r2SCAN meta-GGA run on MgHf4Zn (space group P4/mmm) finished: ε″ (interband, 0.5 eV) = 40, ε″ (interband, 0.75 eV) = 34, ε″ (interband, 1 eV) = 23, ε″ (interband, 1.25 eV) = 31, ε″ (interband, 1.5 eV) = 27, ε″ (interband, 2 eV) = 21